Relaxed structures from a DFT study of a vacancy of O next to interstitial H in HfO2 (P21/c)

They can include metastable forms and reference structures, such as a clean host or a free molecule. Learned potentials proposed many of the starting structures, and made any amorphous part.

A periodic cell (HHf48O95, charge +1), relaxed in HSE06:
144
Lattice="-4.2489 10.3633 -5.2169 4.2489 10.3633 5.2169 11.0918 -5.1816 -5.2374" pbc="T T T"
Hf 7.743 5.397 -8.929
O 6.147 6.505 -7.959
O 6.598 3.838 -7.74
O 6.653 9.025 -7.732
O 3.349 6.035 -7.06
O 8.489 0.865 -7.041
O 8.463 6.047 -7.046
O 8.497 11.263 -7.034
Hf 5.093 10.161 -6.757
Hf 5.104 5.006 -6.7
Hf 7.307 2.37 -6.324
Hf 2.198 7.564 -6.306
Hf 7.313 7.57 -6.316
O 3.931 3.459 -6.106
O 9.02 -1.732 -6.038
O 9.014 3.461 -6.039
O -1.211 8.644 -6.03
O 3.914 8.647 -6.034
O 9.026 8.641 -6.042
O 5.737 1.258 -5.353
O 10.854 1.256 -5.354
O 10.855 11.611 -5.351
O 10.831 -3.949 -5.342
O 0.623 6.433 -5.337
O 5.739 6.444 -5.339
O 10.844 6.434 -5.347
O 0.622 11.618 -5.339
O 5.775 11.633 -5.343
O 6.217 3.937 -5.117
O 1.1 9.102 -5.112
O 6.222 9.115 -5.12
O 8.043 1.721 -4.436
O 2.941 6.899 -4.435
O 8.045 6.911 -4.427
O -2.187 12.077 -4.42
O 2.936 12.076 -4.431
O 8.052 12.175 -4.412
Hf 9.765 -2.359 -4.15
Hf 4.656 2.801 -4.155
Hf 9.765 2.796 -4.151
Hf 9.84 13.078 -4.195
Hf 4.646 13.158 -4.156
Hf -0.465 7.98 -4.137
Hf 4.65 8.003 -4.14
Hf 9.77 7.985 -4.15
Hf -0.465 13.166 -4.142
H 9.03 15.59 -4.086
Hf 6.871 0.215 -3.708
Hf 11.986 0.22 -3.715
Hf 1.759 5.395 -3.708
Hf 6.878 5.4 -3.694
Hf 11.979 5.385 -3.707
Hf 1.752 10.577 -3.7
Hf 6.88 10.592 -3.711
Hf 12.01 10.551 -3.709
Hf 6.716 15.81 -3.713
O 8.666 14.828 -3.601
O 8.605 9.518 -3.451
O 8.587 -0.874 -3.426
O 3.485 4.313 -3.444
O 8.596 4.311 -3.424
O -1.654 9.479 -3.413
O 3.469 9.488 -3.414
O 3.493 14.677 -3.423
O 5.304 1.341 -2.739
O 10.423 1.327 -2.747
O 0.189 6.51 -2.728
O 5.308 6.527 -2.733
O 10.424 6.508 -2.731
O 0.181 11.69 -2.726
O 5.309 11.71 -2.733
O 10.44 11.662 -2.742
O 5.261 16.906 -2.726
O 5.782 -1.327 -2.508
O 0.679 3.843 -2.502
O 5.786 3.849 -2.511
O 10.908 3.841 -2.505
O 0.662 9.026 -2.501
O 5.792 9.047 -2.514
O 10.903 9.009 -2.516
O 0.676 14.199 -2.508
O 5.803 14.23 -2.52
O 2.5 0.875 -1.817
O 7.619 0.873 -1.823
O 12.718 6.004 -1.792
O 2.505 6.057 -1.828
O 7.614 6.053 -1.813
O 2.499 11.235 -1.817
O 7.622 11.237 -1.831
O 2.498 16.401 -1.81
Hf 4.217 -0.211 -1.53
Hf -0.884 4.963 -1.523
Hf 4.214 4.962 -1.54
Hf 9.327 4.96 -1.545
Hf -0.898 10.143 -1.522
Hf 4.215 10.148 -1.53
Hf 9.338 10.146 -1.546
Hf -0.888 15.318 -1.539
Hf 4.204 15.317 -1.515
Hf 1.317 2.365 -1.091
Hf 6.436 2.374 -1.102
Hf 11.592 2.407 -1.098
Hf 11.558 7.548 -1.101
Hf 1.328 7.555 -1.092
Hf 6.43 7.562 -1.1
Hf 1.321 12.728 -1.087
Hf 6.443 12.739 -1.105
Hf 1.339 17.911 -1.11
O 3.035 3.462 -0.811
O 8.157 3.456 -0.819
O 3.035 8.655 -0.794
O 8.15 8.651 -0.824
O 3.038 13.816 -0.804
O 4.869 6.432 -0.127
O 9.96 6.454 -0.115
O 4.874 11.618 -0.124
O 0.235 3.923 0.114
O 5.352 3.92 0.1
O 10.463 3.95 0.095
O 0.235 9.103 0.114
O 5.348 9.106 0.103
O 10.469 9.104 0.095
O 0.244 14.284 0.106
O 5.355 14.281 0.097
O 0.193 19.465 0.087
O 2.077 6.885 0.787
O 7.17 6.912 0.794
O 12.302 6.859 0.79
O 2.072 12.062 0.809
O 7.186 12.092 0.774
O 2.058 17.265 0.794
Hf 3.789 7.972 1.081
Hf 8.871 8.023 1.066
Hf 3.793 13.154 1.081
Hf 6.012 5.387 1.504
Hf 5.998 10.589 1.512
O 2.605 4.302 1.812
O 2.585 9.444 1.849
O 7.719 9.514 1.794
O 2.621 14.661 1.808
O 4.451 6.499 2.486
O 4.44 11.693 2.489
O 4.923 9.02 2.71
Hf 3.338 10.096 3.693

A periodic cell (HHf48O95, charge +2, net moment 1 μB), relaxed in HSE06:
144
Lattice="-4.2489 10.3633 -5.2169 4.2489 10.3633 5.2169 11.0918 -5.1816 -5.2374" pbc="T T T"
Hf 7.727 5.379 -8.921
O 6.175 6.526 -7.951
O 6.644 9.041 -7.752
O 6.651 3.851 -7.722
O 8.484 0.891 -7.051
O 8.483 11.24 -7.064
O 3.377 6.04 -7.034
O 8.482 6.079 -6.992
Hf 5.069 10.159 -6.76
Hf 5.082 4.954 -6.749
Hf 7.284 7.608 -6.372
Hf 7.3 2.379 -6.317
Hf 2.21 7.534 -6.311
O 9.027 -1.711 -6.037
O 3.898 3.443 -6.03
O 9.021 3.466 -6.034
O 3.93 8.627 -6.038
O -1.235 8.733 -5.999
O 9.028 8.657 -6.016
O 10.861 11.627 -5.359
O 10.839 -3.924 -5.344
O 5.732 1.246 -5.342
O 10.847 1.255 -5.345
O 0.625 6.446 -5.339
O 5.801 6.432 -5.321
O 10.857 6.458 -5.342
O 0.613 11.601 -5.344
O 5.732 11.61 -5.343
O 6.194 3.899 -5.116
O 1.123 9.098 -5.124
O 6.244 9.085 -5.121
O -2.163 12.023 -4.475
O 8.04 1.735 -4.423
O 2.942 6.893 -4.424
O 8.126 6.858 -4.429
O 8.058 12.048 -4.447
O 2.926 12.093 -4.43
Hf 9.742 -2.378 -4.154
Hf 9.766 2.811 -4.157
Hf 9.758 13.16 -4.15
Hf 4.618 2.781 -4.145
Hf -0.457 8.006 -4.131
Hf 4.651 7.982 -4.143
Hf 9.892 8.044 -4.142
Hf -0.462 13.15 -4.141
Hf 4.649 13.173 -4.147
Hf 6.872 0.223 -3.718
Hf 11.986 0.23 -3.717
Hf 6.792 5.308 -3.674
Hf 1.754 5.397 -3.704
Hf 12.003 5.399 -3.712
Hf 1.763 10.579 -3.701
Hf 6.868 10.572 -3.708
Hf 12.009 10.614 -3.72
Hf 6.87 15.748 -3.709
O 8.585 4.354 -3.462
O 8.584 -0.862 -3.433
O 3.481 4.316 -3.425
O 8.557 9.394 -3.409
O -1.649 9.493 -3.379
O 3.479 9.494 -3.434
O 3.471 14.672 -3.419
O 8.59 14.664 -3.418
O 5.283 1.326 -2.723
O 10.415 1.341 -2.737
O 0.191 6.531 -2.726
O 5.285 6.498 -2.726
O 10.445 6.539 -2.737
O 0.192 11.7 -2.726
O 5.307 11.693 -2.737
O 10.413 11.694 -2.742
O 5.316 16.877 -2.734
O 5.789 -1.342 -2.503
O 5.785 3.843 -2.509
O 0.66 3.863 -2.502
O 10.888 3.858 -2.52
O 0.677 9.039 -2.507
O 5.779 9.016 -2.513
O 10.921 9.052 -2.519
O 0.671 14.213 -2.504
O 5.784 14.205 -2.509
O 7.627 6.09 -1.873
H 2.553 0.869 -1.831
O 7.598 0.865 -1.817
O 2.481 6.029 -1.796
O 12.75 6.064 -1.829
O 2.504 11.235 -1.822
O 7.619 11.229 -1.829
O 2.514 16.441 -1.822
Hf 4.301 -0.257 -1.521
Hf -0.904 4.986 -1.537
Hf 4.193 4.963 -1.526
Hf 9.338 4.982 -1.547
Hf -0.885 10.15 -1.515
Hf 4.212 10.143 -1.546
Hf 9.33 10.142 -1.532
Hf -0.895 15.337 -1.54
Hf 4.221 15.337 -1.536
Hf 1.268 2.438 -1.054
Hf 6.439 2.375 -1.087
Hf 11.546 2.372 -1.105
Hf 1.323 7.563 -1.094
Hf 6.435 7.553 -1.098
Hf 11.56 7.559 -1.098
Hf 1.347 12.743 -1.102
Hf 6.429 12.734 -1.102
Hf 1.332 17.928 -1.092
O 3.05 3.387 -0.858
O 8.149 3.482 -0.832
O 13.265 3.461 -0.821
O 3.048 8.634 -0.818
O 8.133 8.67 -0.781
O 3.055 13.828 -0.804
O 4.872 6.434 -0.122
O 9.98 6.442 -0.131
O 4.863 11.607 -0.121
O 0.258 3.908 0.095
O 5.33 3.917 0.1
O 10.466 3.921 0.093
O 0.246 9.115 0.107
O 5.352 9.102 0.098
O 10.462 9.102 0.097
O 0.276 14.312 0.105
O 5.359 14.285 0.105
O 0.233 19.475 0.121
O 2.066 6.909 0.797
O 7.186 6.893 0.779
O 12.292 6.897 0.785
O 2.085 12.086 0.8
O 7.158 12.063 0.828
O 2.086 17.284 0.786
Hf 3.778 7.977 1.076
Hf 8.892 7.984 1.072
Hf 3.797 13.176 1.078
Hf 6.004 5.394 1.516
Hf 5.983 10.53 1.47
O 2.599 4.288 1.786
O 2.635 9.505 1.805
O 2.618 14.685 1.796
O 7.708 9.508 1.854
O 4.441 6.523 2.488
O 4.569 11.701 2.535
O 4.942 9.046 2.722
Hf 3.351 10.138 3.707

A periodic cell (HHf48O95, charge +1), relaxed in HSE06:
144
Lattice="-4.2489 10.3633 -5.2169 4.2489 10.3633 5.2169 11.0918 -5.1816 -5.2374" pbc="T T T"
Hf 7.721 5.358 -8.98
O 6.302 6.523 -7.913
O 6.673 3.868 -7.728
O 6.633 9.05 -7.732
O 8.49 0.893 -7.051
H 8.534 6.05 -7.069
O 3.388 6.071 -7.043
O 8.47 11.218 -7.031
Hf 5.064 10.167 -6.764
Hf 5.08 4.958 -6.745
Hf 7.305 2.38 -6.319
Hf 2.191 7.562 -6.314
Hf 7.251 7.625 -6.29
O 9.032 8.58 -6.095
O 9.026 -1.713 -6.028
O 3.907 3.464 -6.034
O 8.992 3.543 -6.021
O -1.219 8.662 -6.002
O 3.911 8.654 -6.023
O 5.741 1.256 -5.35
O 10.849 1.262 -5.352
O 10.845 6.422 -5.365
O 10.854 11.619 -5.355
O 10.846 -3.933 -5.346
O 0.619 6.447 -5.336
O 5.729 6.441 -5.341
O 0.624 11.625 -5.334
O 5.739 11.607 -5.338
O 6.212 3.924 -5.118
O 1.101 9.11 -5.106
O 6.24 9.082 -5.131
O 8.083 6.829 -4.524
O 8.057 1.718 -4.448
O 2.93 6.899 -4.422
O -2.196 12.08 -4.367
O 2.94 12.082 -4.428
O 8.046 12.085 -4.428
Hf 9.771 -2.367 -4.151
Hf 9.769 7.972 -4.163
Hf 9.758 13.162 -4.154
Hf 4.646 2.803 -4.141
Hf 9.761 2.814 -4.146
Hf -0.468 7.986 -4.138
Hf 4.634 7.981 -4.134
Hf -0.466 13.169 -4.131
Hf 4.655 13.176 -4.14
Hf 6.867 0.22 -3.716
Hf 11.984 0.221 -3.713
Hf 1.756 5.39 -3.701
Hf 6.87 5.389 -3.707
Hf 11.99 5.399 -3.711
Hf 1.766 10.59 -3.71
Hf 6.872 10.582 -3.7
Hf 11.983 10.58 -3.714
Hf 6.879 15.764 -3.708
O 8.584 -0.87 -3.429
O 3.474 4.304 -3.416
O 8.577 4.292 -3.404
O -1.649 9.516 -3.362
O 3.471 9.493 -3.418
O 8.581 9.464 -3.445
O 3.477 14.669 -3.411
O 8.613 14.688 -3.426
O 5.301 1.336 -2.734
O 10.416 1.348 -2.737
O 0.196 6.516 -2.726
O 5.306 6.513 -2.731
O 10.42 6.521 -2.747
O 0.175 11.686 -2.72
O 5.305 11.7 -2.727
O 10.419 11.706 -2.741
O 5.316 16.881 -2.73
O 5.787 -1.329 -2.505
O 0.67 3.844 -2.496
O 5.787 3.849 -2.506
O 10.901 3.855 -2.517
O 0.674 9.021 -2.492
O 5.782 9.03 -2.515
O 10.901 9.034 -2.516
O 0.672 14.204 -2.504
O 5.795 14.215 -2.506
O 2.495 0.872 -1.801
O 7.614 0.888 -1.832
O 2.503 6.038 -1.809
O 7.634 6.083 -1.848
O 12.728 6.056 -1.83
O 2.492 11.233 -1.813
O 7.621 11.236 -1.832
O 2.509 16.424 -1.818
Hf 4.218 -0.211 -1.529
Hf -0.895 4.972 -1.526
Hf 4.221 4.959 -1.528
Hf 9.334 4.969 -1.537
Hf -0.812 10.108 -1.514
Hf 4.217 10.15 -1.529
Hf 9.335 10.143 -1.543
Hf -0.895 15.329 -1.535
Hf 4.223 15.331 -1.531
Hf 1.323 2.379 -1.083
Hf 6.437 2.385 -1.094
Hf 11.55 2.377 -1.102
Hf 1.345 7.536 -1.083
Hf 6.441 7.56 -1.097
Hf 11.557 7.562 -1.101
Hf 1.33 12.744 -1.091
Hf 6.436 12.736 -1.096
Hf 1.33 17.913 -1.096
O 3.042 3.45 -0.8
O 8.153 3.477 -0.802
O 13.274 3.454 -0.827
O 3.049 8.638 -0.81
O 8.154 8.655 -0.809
O 3.04 13.831 -0.805
O 4.876 6.439 -0.121
O 10 6.44 -0.125
O 4.867 11.622 -0.118
O 0.242 3.926 0.117
O 5.352 3.926 0.105
O 10.474 3.922 0.099
O 0.25 9.099 0.104
O 5.356 9.11 0.104
O 10.468 9.106 0.097
O 0.22 14.284 0.109
O 5.352 14.289 0.105
O 0.241 19.471 0.105
O 2.07 6.904 0.805
O 7.192 6.89 0.781
O 12.319 6.897 0.787
O 2.058 12.092 0.8
O 7.184 12.075 0.787
O 2.066 17.272 0.8
Hf 3.794 7.986 1.079
Hf 8.9 7.99 1.075
Hf 3.784 13.17 1.082
Hf 6.012 5.395 1.512
Hf 6.006 10.578 1.52
O 2.614 4.323 1.794
O 2.613 9.495 1.798
O 7.718 9.484 1.81
O 2.607 14.676 1.807
O 4.44 6.507 2.491
O 4.438 11.697 2.495
O 4.918 9.022 2.715
Hf 3.348 10.147 3.679

A periodic cell (HHf48O95, net moment 1 μB), relaxed in HSE06:
144
Lattice="-4.2489 10.3633 -5.2169 4.2489 10.3633 5.2169 11.0918 -5.1816 -5.2374" pbc="T T T"
Hf 7.74 5.393 -8.943
O 6.175 6.509 -7.959
O 6.657 3.839 -7.749
O 6.657 9.021 -7.73
O 8.486 0.862 -7.054
O 8.487 6.052 -7.053
O 8.492 11.243 -7.058
O 3.374 6.052 -7.043
Hf 5.092 4.963 -6.763
Hf 5.083 10.136 -6.757
Hf 7.312 2.367 -6.332
Hf 2.195 7.547 -6.318
Hf 7.308 7.548 -6.321
O 9.03 -1.735 -6.051
O 3.921 3.463 -6.036
O 9.031 3.455 -6.044
O 3.909 8.637 -6.028
O 9.023 8.646 -6.039
O -1.219 8.652 -6.032
O 10.864 -3.94 -5.352
O 10.851 1.245 -5.359
O 5.747 1.252 -5.352
O 10.86 6.428 -5.355
O 10.827 11.607 -5.353
O 0.627 6.433 -5.344
O 5.743 6.433 -5.345
O 0.628 11.609 -5.344
O 5.736 11.605 -5.346
O 6.236 3.923 -5.129
O 1.104 9.096 -5.117
O 6.219 9.093 -5.109
O 8.054 1.711 -4.441
O 2.937 6.891 -4.428
O 8.059 6.89 -4.441
O -2.165 12.069 -4.427
O 2.936 12.07 -4.432
O 8.044 12.062 -4.423
Hf 9.77 -2.393 -4.161
Hf 4.679 2.813 -4.151
Hf 9.771 2.798 -4.155
Hf -0.47 7.98 -4.153
Hf 9.772 7.98 -4.153
Hf 9.755 13.162 -4.159
Hf 4.65 7.98 -4.138
Hf -0.456 13.165 -4.144
Hf 4.653 13.157 -4.147
Hf 6.881 0.207 -3.716
Hf 11.974 0.198 -3.716
Hf 1.763 5.386 -3.708
Hf 6.881 5.396 -3.71
Hf 12.001 5.388 -3.717
Hf 1.761 10.569 -3.706
Hf 6.869 10.565 -3.7
Hf 11.984 10.567 -3.721
Hf 6.876 15.75 -3.714
O 8.596 -0.885 -3.432
O 3.484 4.304 -3.426
O 8.595 4.301 -3.429
O -1.638 9.482 -3.417
O 3.48 9.486 -3.416
O 8.588 9.473 -3.421
O 3.483 14.656 -3.419
O 8.586 14.661 -3.414
O 10.429 6.504 -2.751
O 5.314 1.33 -2.743
O 10.416 1.321 -2.745
O 0.19 6.505 -2.738
O 5.312 6.51 -2.734
O 0.198 11.691 -2.732
O 5.308 11.691 -2.737
O 10.421 11.687 -2.742
O 5.312 16.87 -2.739
O 5.792 -1.343 -2.513
O 0.671 3.825 -2.506
O 5.794 3.843 -2.514
O 10.91 3.834 -2.523
O 0.67 9.019 -2.51
O 5.78 9.025 -2.475
O 10.905 9.016 -2.52
O 0.672 14.205 -2.505
O 5.793 14.207 -2.514
O 2.522 0.875 -1.834
O 7.62 0.86 -1.827
O 2.499 6.039 -1.818
O 12.728 6.017 -1.83
O 7.624 6.055 -1.826
O 2.502 11.224 -1.814
O 7.62 11.229 -1.818
O 2.504 16.402 -1.813
Hf 4.226 -0.228 -1.536
Hf -0.891 4.953 -1.533
Hf 4.22 4.954 -1.536
Hf 9.338 4.955 -1.544
Hf -0.89 10.142 -1.532
Hf 4.208 10.134 -1.515
Hf 9.339 10.138 -1.542
Hf -0.896 15.32 -1.53
Hf 4.214 15.327 -1.535
Hf 1.326 2.354 -1.093
Hf 6.442 2.365 -1.102
Hf 11.549 2.365 -1.095
Hf 1.32 7.547 -1.108
Hf 6.442 7.544 -1.085
Hf 11.568 7.533 -1.114
Hf 1.329 12.734 -1.095
Hf 6.449 12.747 -1.119
Hf 1.294 17.92 -1.083
O 3.043 3.455 -0.811
O 8.157 3.454 -0.822
O 13.204 3.492 -0.768
O 3.04 8.624 -0.819
O 8.151 8.648 -0.808
O 3.052 13.81 -0.811
O 4.879 6.42 -0.126
O 9.994 6.43 -0.138
O 4.895 11.621 -0.139
O 0.243 3.913 0.108
O 5.359 3.911 0.098
O 10.455 3.916 0.097
O 0.254 9.095 0.11
O 10.475 9.098 0.09
O 0.244 14.279 0.105
O 5.359 14.282 0.1
O 0.262 19.463 0.081
O 5.333 9.089 0.186
O 2.058 6.887 0.788
O 7.205 6.883 0.782
O 12.303 6.888 0.777
O 2.073 12.081 0.797
O 7.208 12.099 0.773
O 2.054 17.256 0.781
Hf 3.75 7.938 1.093
Hf 8.913 7.981 1.066
Hf 3.792 13.158 1.075
Hf 6.027 5.391 1.511
Hf 6.058 10.623 1.476
O 2.615 4.31 1.798
O 2.694 9.529 1.77
O 7.728 9.48 1.792
O 2.617 14.667 1.793
O 4.495 6.525 2.476
O 4.465 11.66 2.47
H 5.065 9.114 2.727
Hf 3.367 10.085 3.67

A periodic cell (HHf48O95, charge -1), relaxed in HSE06:
144
Lattice="-4.2489 10.3633 -5.2169 4.2489 10.3633 5.2169 11.0918 -5.1816 -5.2374" pbc="T T T"
Hf 7.779 5.512 -8.834
H 8.158 7.278 -8.069
O 6.027 6.458 -7.919
O 6.638 3.813 -7.726
O 6.602 9.059 -7.721
O 8.491 0.87 -7.04
O 3.343 6.027 -7.007
O 8.488 11.215 -7.034
Hf 5.114 4.962 -6.734
Hf 5.082 10.134 -6.738
Hf 7.355 7.49 -6.403
Hf 7.304 2.367 -6.319
Hf 2.187 7.544 -6.297
O 9.053 8.598 -6.059
O 9.025 -1.712 -6.011
O 3.906 3.447 -6.021
O 9.021 3.461 -6.005
O 3.89 8.644 -6.016
O -1.227 8.68 -5.982
O 0.672 11.613 -5.35
O 10.87 -3.883 -5.328
O 5.743 1.243 -5.349
O 10.853 1.24 -5.337
O 0.611 6.44 -5.32
O 5.731 6.429 -5.316
O 10.855 6.425 -5.346
O 5.74 11.625 -5.338
O 10.86 11.609 -5.347
O 6.22 3.897 -5.102
O 1.091 9.102 -5.087
O 6.208 9.11 -5.111
O -1.983 11.882 -4.632
O 8.088 6.854 -4.467
O 8.054 1.702 -4.428
O 2.934 6.896 -4.414
O 2.95 12.075 -4.417
O 8.062 12.066 -4.433
Hf 9.764 7.97 -4.152
Hf -0.464 13.147 -4.155
Hf 9.797 -2.389 -4.119
Hf 4.648 2.798 -4.142
Hf 9.767 2.793 -4.127
Hf -0.479 8.01 -4.104
Hf 4.672 7.978 -4.15
Hf 4.658 13.169 -4.132
Hf 9.784 13.185 -4.138
Hf 6.879 0.206 -3.702
Hf 11.985 0.194 -3.701
Hf 1.755 5.399 -3.694
Hf 6.886 5.395 -3.726
Hf 11.997 5.387 -3.694
Hf 1.766 10.577 -3.695
Hf 6.876 10.569 -3.717
Hf 11.986 10.572 -3.706
Hf 6.888 15.755 -3.687
O 8.571 -0.89 -3.411
O 3.469 4.298 -3.414
O 8.591 4.286 -3.404
O 3.472 9.478 -3.407
O 8.589 9.469 -3.429
O 8.569 14.642 -3.407
O 3.467 14.665 -3.401
O -1.67 9.493 -3.32
O 5.31 1.327 -2.739
O 10.428 1.336 -2.725
O 0.189 6.517 -2.712
O 5.316 6.507 -2.726
O 10.433 6.508 -2.731
O 0.187 11.689 -2.717
O 5.31 11.686 -2.732
O 10.423 11.677 -2.739
O 5.298 16.873 -2.723
O 5.776 -1.339 -2.489
O 0.673 3.843 -2.502
O 5.786 3.843 -2.5
O 10.906 3.847 -2.493
O 0.662 9.028 -2.477
O 5.788 9.018 -2.501
O 10.904 9.02 -2.502
O 0.683 14.206 -2.488
O 5.774 14.203 -2.498
O 2.545 0.904 -1.911
O 7.622 0.88 -1.822
O 2.507 6.059 -1.812
O 7.633 6.063 -1.838
O 12.746 6.056 -1.811
O 2.509 11.236 -1.811
O 7.621 11.223 -1.827
O 2.504 16.433 -1.805
Hf 4.216 -0.214 -1.529
Hf -0.888 4.951 -1.511
Hf 4.225 4.963 -1.531
Hf 9.341 4.963 -1.528
Hf -0.905 10.131 -1.49
Hf 4.221 10.135 -1.532
Hf 9.336 10.137 -1.538
Hf -0.887 15.312 -1.522
Hf 4.215 15.33 -1.521
Hf 1.351 2.347 -1.103
Hf 6.452 2.373 -1.098
Hf 11.564 2.366 -1.089
Hf 1.324 7.548 -1.074
Hf 6.444 7.544 -1.095
Hf 11.566 7.553 -1.083
Hf 1.324 12.73 -1.085
Hf 6.45 12.731 -1.101
Hf 1.318 17.934 -1.066
O 3.039 3.484 -0.806
O 8.156 3.476 -0.793
O 13.271 3.466 -0.812
O 3.033 8.648 -0.79
O 8.154 8.641 -0.807
O 3.037 13.828 -0.793
O 4.874 6.43 -0.114
O 9.991 6.434 -0.121
O 4.872 11.613 -0.122
O 0.271 3.911 0.122
O 5.353 3.915 0.115
O 10.472 3.921 0.111
O 0.246 9.089 0.144
O 5.35 9.089 0.103
O 10.463 9.096 0.108
O 0.244 14.277 0.123
O 5.353 14.284 0.11
O 0.231 19.488 0.121
O 2.072 6.889 0.809
O 7.191 6.876 0.784
O 12.3 6.895 0.798
O 2.075 12.069 0.803
O 7.193 12.057 0.764
O 2.069 17.266 0.816
Hf 3.784 7.982 1.092
Hf 8.903 7.975 1.08
Hf 3.79 13.165 1.085
Hf 6.004 5.391 1.528
Hf 6.012 10.57 1.499
O 2.62 4.29 1.797
O 2.618 9.481 1.831
O 7.715 9.456 1.806
O 2.609 14.659 1.818
O 4.439 6.513 2.498
O 4.446 11.686 2.496
O 4.928 9.028 2.724
Hf 3.375 10.148 3.726

A periodic cell (HHf48O95, charge -1), relaxed in HSE06:
144
Lattice="-4.2489 10.3633 -5.2169 4.2489 10.3633 5.2169 11.0918 -5.1816 -5.2374" pbc="T T T"
Hf 7.68 5.351 -9.04
O 6.145 6.514 -7.943
O 6.652 3.835 -7.771
O 6.65 9.034 -7.72
O 8.497 0.887 -7.056
O 8.468 6.048 -7.063
O 3.358 6.049 -7.025
O 8.485 11.237 -7.044
Hf 5.09 4.977 -6.769
Hf 5.081 10.156 -6.748
Hf 7.31 2.373 -6.334
Hf 7.313 7.538 -6.337
Hf 2.188 7.555 -6.31
O 8.984 -1.671 -6.013
O 3.907 3.471 -6.036
O 9.021 3.469 -6.044
O -1.174 8.632 -6.048
O 3.904 8.644 -6.029
O 9.027 8.642 -6.043
O 5.742 1.265 -5.359
O 10.849 1.269 -5.356
O 10.856 6.443 -5.358
O 10.864 11.648 -5.354
O 10.67 -3.81 -5.303
O 0.622 6.429 -5.337
O 5.736 6.44 -5.34
O 0.626 11.618 -5.341
O 5.723 11.628 -5.347
O 6.219 3.93 -5.133
O 1.118 9.105 -5.108
O 6.212 9.108 -5.115
O 8.034 12.069 -4.451
O 8.051 1.726 -4.444
O 2.93 6.895 -4.421
O 8.053 6.892 -4.44
O -2.215 12.127 -4.386
O 2.934 12.083 -4.426
Hf 4.652 2.807 -4.157
Hf 9.772 2.814 -4.155
Hf 9.773 7.979 -4.154
Hf 9.753 -2.359 -4.122
Hf -0.457 7.997 -4.138
Hf 4.65 7.987 -4.143
Hf -0.486 13.173 -4.138
Hf 4.652 13.17 -4.148
Hf 9.759 13.196 -4.145
Hf 6.876 0.225 -3.717
Hf 11.983 0.217 -3.719
Hf 1.752 5.39 -3.692
Hf 6.868 5.399 -3.71
Hf 12.024 5.386 -3.682
Hf 1.756 10.584 -3.703
Hf 6.874 10.577 -3.717
Hf 11.99 10.588 -3.711
Hf 6.863 15.77 -3.706
O 8.581 -0.837 -3.407
O 3.467 4.298 -3.416
O 8.582 4.305 -3.425
O -1.658 9.486 -3.449
O 3.471 9.489 -3.414
O 8.588 9.481 -3.431
O 3.469 14.666 -3.412
O 8.56 14.67 -3.414
O 5.33 1.34 -2.749
O 10.424 1.339 -2.741
O 0.194 6.517 -2.728
O 5.301 6.515 -2.734
O 10.426 6.509 -2.742
O 0.189 11.697 -2.733
O 5.305 11.696 -2.734
O 10.426 11.684 -2.739
O 5.296 16.879 -2.729
O 5.796 -1.335 -2.512
O 0.666 3.818 -2.484
O 10.897 3.848 -2.511
O 5.78 3.85 -2.51
O 0.658 9.035 -2.505
O 5.779 9.026 -2.503
O 10.901 9.023 -2.517
O 0.672 14.205 -2.496
O 5.777 14.211 -2.506
O 2.639 0.976 -1.925
O 7.615 0.884 -1.813
O 2.498 6.06 -1.813
O 7.616 6.058 -1.828
O 12.742 6.053 -1.8
O 2.504 11.241 -1.815
O 7.622 11.237 -1.839
O 2.496 16.403 -1.813
Hf 4.236 -0.213 -1.552
Hf -0.883 4.951 -1.514
Hf 4.199 4.951 -1.526
Hf 9.335 4.968 -1.543
Hf 4.219 10.146 -1.528
Hf 9.337 10.143 -1.547
Hf -0.925 10.166 -1.545
Hf -0.891 15.337 -1.52
Hf 4.22 15.318 -1.526
Hf 6.437 2.379 -1.098
Hf 11.574 2.379 -1.1
Hf 11.571 7.548 -1.1
Hf 1.318 7.568 -1.087
Hf 6.432 7.551 -1.095
Hf 1.325 12.735 -1.085
Hf 6.447 12.734 -1.107
Hf 1.353 17.909 -1.105
Hf 1.317 2.272 -1.047
O 3.019 3.468 -0.792
O 8.148 3.475 -0.809
O 13.285 3.462 -0.816
O 8.148 8.644 -0.819
O 3.036 8.655 -0.798
O 3.044 13.825 -0.792
H 1.109 -0.138 -0.523
O 4.87 6.43 -0.125
O 9.976 6.438 -0.135
O 4.877 11.619 -0.118
O 0.229 3.946 0.123
O 5.346 3.921 0.104
O 10.464 3.93 0.099
O 0.243 9.112 0.117
O 5.351 9.103 0.107
O 10.451 9.12 0.094
O 0.242 14.3 0.114
O 5.356 14.28 0.111
O 7.206 12.06 0.741
O 2.067 6.902 0.796
O 7.183 6.889 0.788
O 12.246 6.945 0.823
O 2.079 12.077 0.805
O 2.071 17.276 0.791
Hf 3.781 7.995 1.096
Hf 8.905 7.984 1.063
Hf 3.797 13.162 1.1
Hf 6 5.388 1.507
Hf 6.026 10.584 1.513
O 2.619 4.329 1.811
O 2.629 9.478 1.84
O 7.728 9.473 1.789
O 2.612 14.668 1.81
O 4.445 6.503 2.486
O 4.469 11.67 2.506
O 4.945 8.995 2.724
Hf 3.445 10.144 3.792
